Computed values

## gas-phase reaction SiH3CH3 → CH3 + SiH3
r2SCAN-D4//PBE0-D3(BJ) results
remark: not checked against measurements
reaction enthalpy Δ_rH at T = 298 K: 341.8 kJ/mol

## the gas-phase ligand exchange SiBr4 + Zn(C2H5)2 → SiBr3CH2CH3 + Zn(C2H5)Br
ωB97M-V//ωB97X-D3(BJ) results
remark: not checked against measurements
enthalpy of the singlet transition state relative to the separated reactants at 298 K: 82.2 kJ/mol

## Σ65 (810)[001] symmetric tilt grain boundary in diamond-cubic Si
hybrid DFT (HSE06) results
remark: not checked against measurements
work of separation, W_sep: 2.56 J/m^2

## hydroxylated monoclinic ZrO2(-111), with 4.5 bridging OH per nm², reaction O-H* + Hf(NMe2)4 → O-Hf(NMe2)3* + HNMe2 (Hf(NMe2)4 = tetrakis(dimethylamido)hafnium) at a full inhibitor layer of acetic acid (bound by AcOH + OH* → C2H3O2* + H2O; 4.5 per nm²), less one molecule per cell,, 1.33 nm² cell
HSE06-D3(BJ)//r2SCAN+rVV10 results
remark: not checked against measurements; from a constrained structure, not a true saddle
saddle-point energy relative to the isolated reactants: -1.09 eV
change in transition-state energy due to the inhibitor (inhibited − uninhibited, most favorable site on each): 1.62 eV

## a-Al2O3 between two TiN(001) contacts (5.2 extra O/nm²), N atom (bonded to 6 Ti at 2.10 to 2.15 Å; 3.0 Å from the defect's centre; 2.2 Å into the electrode from the electrode's outer plane) at an N vacancy (4.3 Å into the electrode from the electrode's outer plane) in a stack
LAK ΔSCF on r2SCAN geometries results
remark: atoms' shifts narrowly missed their lab check; one small model of the interface; the stack has a lower, rebuilt form
E_B(N 1s) relative to E_F, calibrated to one measured peak: 397.07 eV
N 1s XPS peak shift on the binding-energy scale, measured from the mean position inside the defect-free electrode: -0.17 eV

## a-Al2O3/a-InGaZn4O7 stack, Ga atom (bonded to 5 O at 1.84 to 2.01 Å; 4.6 Å into the amorphous InGaZn4O7 from the interface) in a stack
HSE06 ΔSCF results
remark: atoms' shifts narrowly missed their lab check; one small model of the interface
Ga 2p core-level shift with respect to the mean binding energy in the a-InGaZn4O7 interior: -0.11 eV

## Rh_6 cluster on the clean m-HfO2(-111) surface, lowest form found, unreacted with the surface
rev-vdW-DF2 results
remark: the same calculation in r2SCAN+rVV10 missed its lab check
ΔE per atom relative to bulk metal: 1.88 eV
per-atom atomization energy of the supported cluster, to free atoms and the bare surface: 4.23 eV
binding energy relative to separate adsorbed clusters of 4 and 2 atoms (positive if bound): 1.97 eV
binding energy relative to separate adsorbed clusters of 3 and 3 atoms (positive if bound): 3.34 eV

## GaInO4Zn (#10), F in an interstitial position complexed with F substituting for O, Ga and Zn ordered in rows, charge +1, spin 1/2, on the O site with 2 Ga and 2 Zn at a mean 1.99 Å, about C1 symmetry
DD-PBE0 on HSE06 geometries results
net unpaired spin on all fluorine atoms combined: 0.02 electrons
net unpaired spin on all gallium atoms combined: -0.01 electrons
net unpaired spin on all indium atoms combined: 0.00 electrons
net unpaired spin on all oxygen atoms combined: 0.99 electrons
net unpaired spin on all zinc atoms combined: 0.01 electrons

## amorphous gallium-zinc oxide (2:1 Ga:Zn), Ga atom (neighbours O at 1.82, 1.87, 1.88 and 2.26 Å; H at 1.79 Å; nearest metal Zn at 2.90 Å; 1.76 Å from the defect) at an O vacancy holding one H (charge +1; as H on metal; the missing O was bonded to 3 Ga; nearest metals Ga at 1.8 Å, Ga at 2.0 Å, Ga at 2.3 Å, Zn at 3.2 Å and Ga at 3.3 Å)
LAK on r2SCAN geometries results
remark: such values missed their lab check; a learned potential made the glass; the sign means little, as η is near 1
NQCC C_Q for Ga-71: -17.2 MHz
quadrupolar asymmetry parameter η_Q: 0.99

## the reaction Ru(PhEt)(chd)* → Ru(cyclo[C(CHCH3)CHCHCHCHCH])(chd)* + H* on Ru(10-11), PhEt: ethylbenzene, chd: 1,3-cyclohexadiene
harmonic transition-state theory on RPBE//rev-vdW-DF2 results
log10 of the forward rate constant in s⁻¹ at 200 °C: 5.6
log10 of the forward rate constant in s⁻¹ at 300 °C: 6.9
log10 of the forward rate constant in s⁻¹ at 400 °C: 7.9
base-10 logarithm of the per-site reverse rate constant in s⁻¹ at 300 °C and unit coverages: -11.6
log10 of the reactive uptake coefficient per gas-surface collision at T = 300 °C: -11.0

## electron-impact ion-pair formation from gas-phase NH2Cl giving NHCl⁺ and H⁻
B2GP-PLYP-D3(BJ)//ωB97X-D3(BJ) results
remark: not checked against measurements; a ground state's spin is unsure
E_th (thermochemical, 0 K): 13.72 eV

## amorphous indium-zinc oxide (1:5 In:Zn), Zn atom (bonded to 4 O at 1.92 to 2.15 Å), defect-free, quenched sample 1
LAK on r2SCAN geometries results
remark: such values missed their lab check; a learned potential made the glass
⁶⁷Zn NMR quadrupolar coupling parameter C_Q: 20.8 MHz

## non-crystalline In–Ga–Zn oxide with [In]:[Ga]:[Zn] = 1:3:2, Ga atom (bonded to 4 O at 1.83 to 1.87 Å) (the higher in coupling of 2 such), defect-free, quenched sample 5
LAK on r2SCAN geometries results
remark: such values missed their lab check; a learned potential made the glass
NQCC C_Q for Ga-71: 16.1 MHz

## amorphous Ga-Zn oxide (Ga:Zn = 5:1), Ga atom (neighbours O at 1.85, 1.88 and 1.93 Å; H at 1.64 Å; nearest metal Ga at 3.06 Å; 1.64 Å from the defect) at an O vacancy holding one H (charge +1; as H on metal; the missing O was bonded to 2 Ga and 1 Zn; nearest metals Ga at 1.9 Å, Ga at 2.0 Å, Ga at 3.2 Å, Ga at 3.3 Å and Zn at 3.5 Å)
HSE06 ΔSCF on r2SCAN geometries results
remark: not checked against measurements; a learned potential made the glass; without the cell's charged background, about 0.2 eV higher per unit of positive charge
Ga 2p XPS binding energy shift vs. the mean over Ga atoms in the defect-free film: 0.05 eV

## gas-phase dissociative electron attachment e⁻ + CuCp(OH) → CuCp + OH⁻
r2SCAN-D4//ωB97X-D3(BJ) results
remark: not checked against measurements; the double hybrid and the other functionals disagree
E_th (thermochemical, 0 K): 1.81 eV

## non-crystalline In–Ga–Zn oxide with [In]:[Ga]:[Zn] = 2:1:3, O atom (bonded to 2 In and 2 Zn; 2.90 Å from the defect) at interstitial H (charge +1; as a hydroxyl; nearest metals Zn at 2.3 Å, In at 2.3 Å, Zn at 2.4 Å, Ga at 2.7 Å and Zn at 3.0 Å)
LAK on r2SCAN geometries results
remark: such values missed their lab check; a learned potential made the glass
¹⁷O C_Q: 1.78 MHz

## aqueous cleavage of the Zn-O bond of Zn(OH)(H2O)2-OIn(OH)2(H2O) (a cluster model of an oxide of In, Ga, Zn or Sn, such as IGZO or ITO) by water, 3 further explicit waters, in pure water, hydrolysis
LC-ωPBE-D3(BJ)/SMD//B3LYP-D4 results
remark: this method missed its lab check; the metal has fewer neighbors than in many solids, so may react far more easily than its film; the metal may hold too few waters; ωB97M-V's barriers on metals are below measured ones; forms with a further bridge, which can be much lower, were left out
maximum Gibbs energy rise from the reactants or any minimum to a later transition state at 25 °C: 38.2 kJ/mol
log10 of the Eyring rate constant per bond (s⁻¹) in pure water at 25 °C: 6.1

## GaN(0001), with NH2 on three in four of the top Ga atoms and NH3 on the rest, band of the wag of NH2 bonded to Ga (mixed with the torsion of NH3 bonded to Ga; the 2nd highest in wavenumber of 3 such; 3 modes per cell), 1.0 nm² cell
DFT-PBEsol results
remark: not checked against measurements; the slab has an unscreened polarization field
per-cell infrared absorption intensity for light polarized normal to the surface: 6.5 km/mol

## LaZn5 (#191), r2SCAN structure
DFT-PBEsol results
G/A (ballistic) across (0001): 0.498 ×10¹⁵ S/m²
G/A (ballistic) across (10-10): 0.384 ×10¹⁵ S/m²
G/A (ballistic) across (11-20): 0.393 ×10¹⁵ S/m²
G/A (ballistic) across (10-11): 0.485 ×10¹⁵ S/m²

## uncovered (111) face of rhodium, Cl atom (bonded to Mo, and to Rh of the surface) of intact adsorbed MoO2Cl2, coverage 1.01 per nm²
PBEsol ΔSCF on r2SCAN+rVV10 geometries results
remark: its lab check passed, but had no case like this; at best metastable, as a reacted form is lower
E_B(Cl 2p3/2) (E_F = 0, calibrated to one experimental line): 198.64 eV

## atomic fluorine adsorbed on molybdenum (110) with oxygen preadsorbed at 6.2 atoms/nm², 1.12 nm² cell
r2SCAN+rVV10//rev-vdW-DF2 results
remark: the same calculation in rev-vdW-DF2 missed its lab check on clean surfaces
E_ad (negative = bound): -5.18 eV
coverage-induced change in adsorption energy from the clean surface (positive if weaker): -0.04 eV

## gas-phase reaction HfH3 → HfH2 + H
a collision-limit estimate on ωB97M(2)//PBE0-D3(BJ) results
remark: not checked against measurements
upper-limit estimate of log10(k_∞ / s⁻¹) at T = 200 °C: -18.9
upper-limit estimate of log10(k_∞ / s⁻¹) at T = 300 °C: -12.9
upper-limit estimate of log10(k_∞ / s⁻¹) at T = 400 °C: -8.6

## tetragonal (P42/nmc) HfO2 with Er on 6.25% of the cation sites and compensating vacancies on 1.56% of the O sites, clamped to the polar phase's (111) plane at 0% biaxial strain, in its own lowest orientation, one quasi-random Hf30Er2O63 cell
r2SCAN+rVV10 results
remark: the tetragonal cell is distorted, and is tetragonal only on average
density: 10.442 g cm⁻³
effective frequency of the polar phonons: 234 cm⁻¹

## 4H-SiC(000-1) that is otherwise covered with H, reaction SiH2(g) → SiH2* (addition to dangling bonds; one Si atom bonds to the bare site) at a bare C atom, a neighbouring C bears H, 0.98 nm² cell
r2SCAN+rVV10 results
remark: a structure isn't fully relaxed
zero-point correction to ΔE_rxn, from the separated reactants to the product: 0.14 eV

## non-crystalline In–Ga–Zn oxide with [In]:[Ga]:[Zn] = 4:2:3, Zn atom (bonded to 3 O and 1 H; to 4 O without the defect; 1.96 Å from the defect) at an O vacancy holding one H (charge +1; as H on metal; the missing O was bonded to 1 In, 1 Ga and 2 Zn; nearest metals Ga at 1.7 Å, Zn at 2.1 Å, In at 2.5 Å, Zn at 2.8 Å and Zn at 3.5 Å)
DFT (r2SCAN) results
remark: such values missed their lab check; a learned potential made the glass
⁶⁷Zn NMR quadrupolar coupling parameter C_Q: -41.1 MHz
quadrupolar asymmetry parameter η_Q: 0.48

## helium–sodium neutral-atom pair in isolation, lowest electronic state found, relative to the separate atoms
scalar-relativistic Hartree-Fock results
remark: not checked against measurements
two-body interaction energy at 0.6 Å separation: 57.34 eV
two-body interaction energy at 0.7 Å separation: 38.68 eV
two-body interaction energy at 0.8 Å separation: 25.34 eV
two-body interaction energy at 0.9 Å separation: 16.40 eV
two-body interaction energy at 1 Å separation: 10.59 eV
two-body interaction energy at 1.1 Å separation: 6.860 eV

## α-cristobalite SiO2(101) with 2.4 OSiMe3 and 2.4 OH per nm², C atom (in C6H10; bonded to 3 H and C; one of 2 alike) of reacted 3-hexyne (turned into C7H13 (with CH3 from the slab, on Si)), coverage 0.61 per nm²
PBEsol ΔSCF on r2SCAN+rVV10 geometries results
remark: its lab check passed, but had no case like this; one of several forms of this termination; other products may be lower
C 1s core-level binding energy (CLBE, from the surface's pre-adsorption vacuum level, aligned to one measured peak): 289.11 eV

## Ge_Si defect in the terminating Si plane of the C54 TiSi2(111) surface, axes a < b < c
r2SCAN+rVV10 on rescaled rev-vdW-DF2 geometries results
remark: the same calculation in rev-vdW-DF2 missed its lab check on pure metals; the clean surface is partly reconstructed
substitution energy E_sub (Ge on the Si site, elemental solid reference states): -0.23 eV
segregation energy E_seg with respect to the same type of site at a depth of 4.4 Å (negative if this site is favoured): -0.51 eV

## non-crystalline In–Ga–Zn oxide with [In]:[Ga]:[Zn] = 5:1:3, O atom (neighbours In at 2.06 Å (which has 6 O), In at 2.07 Å (6 O), In at 2.10 Å (5 O)), defect-free, quenched sample 4, 1 eV broadening, energy scale calibrated to ZnO's measured peak
LAK with a full core hole on r2SCAN geometries results
remark: not checked against measurements; a learned potential made the glass
O K-edge XAS peak cross-section (1st of 2 peaks): 0.95 Mb
O K-edge XAS intensity at the top of peak 2 of 2 (as a cross section): 0.80 Mb

## gas-phase ligand exchange SiCl4 + SiH2Cl2 → SiHCl3 + SiHCl3
r2SCAN-D4//ωB97X-D3(BJ) results
remark: not checked against measurements
enthalpy change of the reaction at 298 K: -7.3 kJ/mol

## clean (110) facet of W, reaction [C5H7O2]* + HfCpCl3 → Cl* + [C5H7O2]Hf(C5H5)Cl2* (HfCpCl3 = trichloro(cyclopentadienyl)hafnium) at a full inhibitor layer of acetylacetone (enol) (bound by Hacac → C5H7O2* + ½ H2; 2.7 per nm²), 1.48 nm² cell
rev-vdW-DF2//r2SCAN+rVV10 results
remark: not checked against measurements; from a constrained structure, not a true saddle
saddle-point energy relative to the isolated reactants: 1.44 eV
activation barrier from the adsorbed state: 1.92 eV

## a-Si3N4 with 4.3 NH2/nm² and 4.3 NH/nm², reaction [C4H6O2]H* + RuO4 → [C4H6O2]ORuO2(OH)* at a full inhibitor layer of butanoic acid (bound by nPrCOOH + NH2* → C4H7O2* + NH3; 4.3 per nm²), less one molecule per cell,, 1.16 nm² cell
r2SCAN+rVV10 results
remark: not checked against measurements; its edge-sharing tetrahedra may be unusually reactive; one patch of a glass that a learned potential made; the slab has a lower form
saddle-point energy relative to the isolated reactants: 0.62 eV
activation barrier from the adsorbed state: 1.13 eV
ΔE_rxn (separated reactants → adsorbed products): -1.04 eV